First-principles data

CdFeO2 (P4/mmm, tetragonal) by hybrid DFT (HSE06) => computed electronic band gap 0.00 eV
Hg8S2Se3Te3 (Pm, monoclinic) by DFT-PBEsol => computed electronic band gap 0.00 eV
CuAl3 (P6_3/mmc, hexagonal) by DFT-PBEsol => volume per atom 14.8 Å^3/atom
HfZrTi2Mo2N6 (Pm) by DFT (r2SCAN) => DOS within ~0.4 eV of EF 0.300 states/eV per atom